compound  symmetry  case  theory  remark  result
tetragonal Sr2Cu4GeP3  P-4m2  As-on-P substitution (As_P) (4-fold site), substituted fraction x = 1/12  r2SCAN+D3(BJ)-ATM  -  substitution energy -0.04 eV
tetragonal HfSe4  P4/mcc  -  HISS  -  density of states within about 0.4 eV of the Fermi level 0.071 states/eV per atom
hexagonal TaCo  P63/mmc  (10-10) surface plane, 12.9 Å thick film  DFT-PBEsol  -  surface energy 3.16 J/m²
orthorhombic KZrF5  Immm  neutral O interstitial (O_i), 28-atom simulation cell, with respect to the elemental phases  optPBE-vdW  doubtful: it includes the strain energy of another functional's geometry  formation energy 2.12 eV